* Sr₂S₂O₇ [Cm, monoclinic]: r2SCAN shifted to the HSE06 gap refractive index at long wavelengths 1.64, electronic permittivity 2.70, refractive index at 589 nm 1.66, birefringence at long wavelengths 0.064, birefringence at 589 nm 0.068, Abbe number 61